Relaxed structures from a DFT study of the aqueous oxidation of the In-P bond of InCl2(H2O)-PH2 (a cluster model of InP) by Br2; 3 further explicit waters, multistep oxidation

They can include metastable forms and fragments. Learned potentials proposed many of the starting structures.

An intermediate (2 Br, 2 Cl, 10 H, 1 In, 4 O and 1 P atoms, singlet), relaxed in B3LYP-D4 in a continuum of water:
20
pbc="F F F"
O -1.682 0.07 0.947
In 0.359 0.153 -0.155
Cl -0.56 -1.382 -1.801
Cl 1.236 1.502 1.682
P 1.367 -2.123 1.163
Br -0.902 -2.887 2.063
Br 3.807 -1.745 0.471
O 2.26 0.418 -1.384
O -0.404 1.916 -1.296
O -3.017 1.683 -1.027
H -1.795 -0.821 1.351
H -1.73 0.695 1.692
H 1.844 -2.23 2.476
H 1.504 -3.416 0.644
H 2.994 -0.114 -1.001
H 2.585 1.336 -1.416
H -1.41 1.934 -1.269
H -0.102 2.779 -0.967
H -2.908 0.961 -0.378
H -3.447 1.272 -1.794

The reactants' complex (2 Br, 2 Cl, 10 H, 1 In, 4 O and 1 P atoms, singlet), relaxed in B3LYP-D4 in a continuum of water:
20
pbc="F F F"
O -2.384 -0.852 1.521
In 0.712 -0.813 -0.925
Cl -1.451 -1.881 -1.438
Cl 1.813 -0.421 -3.061
P 1.578 -0.282 1.369
Br 3.174 4.74 -0.063
Br 1.505 3.148 -0.631
O -0.282 1.353 -1.199
O 1.647 -3.046 -1.003
O -2.172 1.714 0.575
H -2.162 -1.302 0.681
H -0.65 1.538 -2.079
H 0.464 0.542 1.684
H 0.995 -1.454 1.927
H -1.614 -1.018 2.089
H -1.028 1.515 -0.534
H 1.373 -3.569 -0.23
H 2.618 -3.035 -0.964
H -2.273 0.823 0.997
H -1.864 2.299 1.285
